Computed values

| compound | symmetry | system | method | remark | result |
|---|---|---|---|---|---|
| Ce<sub>2</sub>Si<sub>7</sub> | Cmmm | In substituting for Si (4-fold site), 1 in 28 | PET-OMat-S (machine-learned potential) | - | ΔE<sub>sub</sub> 1.14 eV |
| LiAgSc2Se4 | I-4 | - | PBEsol | - | atomic volume 26.1 A^3/atom |
| alpha-PbO2-type GeO<sub>2</sub> | - | Bi substituting for Ge, 1 in 8 | vdW-DF2 | - | ΔE<sub>sub</sub> 2.80 eV |
| Sn<sub>3</sub>In<sub>3</sub>Au<sub>4</sub> | P3m1 | Pt substituting for Au (site 4 of 4), 8.33% Pt | HSE06 | - | density of states N(E) averaged over approximately E<sub>F</sub> ± 0.4 eV 0.307 states/eV per atom |
| IrV<sub>6</sub>Ge | Pm-3 | Zn substituting for Ge, 1 in 4 | r2SCAN | - | ΔE<sub>sub</sub> 1.16 eV |
| Ga3Al5N7As | Cm | neutral N vacancy (site 1 of 7), 32-atom cell, from the pure elements | rev-vdW-DF2 | doubtful: it includes the strain energy of another functional's geometry | formation energy 5.16 eV |
| K2NaFeO3 | Cmme | N substituting for O (next to 1 Fe), 1 in 12 | r2SCAN+rVV10 | - | ΔE<sub>sub</sub> 4.41 eV |
| Ga2V2O7 | C2/m | (010) surface, 4.3 Å film | r2SCAN+rVV10 | - | total magnetic moment per atom 0.18 μB/atom |
| Zn<sub>4</sub>SrSi<sub>3</sub> | P4/mmm | Zr substituting for Sr, 1 in 4 | r2SCAN | - | ΔE<sub>sub</sub> 2.25 eV |
| ZnRh<sub>3</sub>La<sub>2</sub> | R-3m | Cu substituting for Zn, 1 in 4 | PET-MAD-S 1.6 (machine-learned potential) | - | ΔE<sub>sub</sub> 0.66 eV |
| In<sub>5</sub>ZnAs<sub>5</sub>Sb | C2 | close pair | r2SCAN | - | d<sub>min</sub>(Zn–Zn) 4.086 angstrom |
| AgZr<sub>3</sub> | Pm-3n | Cd substituting for Ag, 1 in 8 | r2SCAN | - | lattice parameter along the a axis 5.555 angstrom; mean dopant-site bond length (CN = 12) 3.126 angstrom; volumetric strain based on volume per atom 0.426 % |
| HfAuIn | P-6m2 | Ge substituting for In, 1 in 12 | TM | doubtful | density of states N(E) averaged over approximately E<sub>F</sub> ± 0.4 eV 0.468 states/eV per atom |
| ZnAu<sub>2</sub>Mg<sub>4</sub> | R-3m | neutral Au-on-Mg antisite defect (11-fold site), 28-atom cell | HISS | - | density of states N(E) averaged over approximately E<sub>F</sub> ± 0.4 eV 0.263 states/eV per atom |
| NiMg<sub>3</sub>O<sub>4</sub> | Pm-3m | Pd substituting for Ni, 1 in 8 | r2SCAN+rVV10 | - | ΔE<sub>sub</sub> 2.36 eV |
| Al<sub>3</sub>Ga<sub>2</sub>P<sub>3</sub>Sb<sub>2</sub> | Imm2 | (100) surface plane, 8.1 Å film | HSEsol | - | calculated minimum direct energy gap 1.699 eV |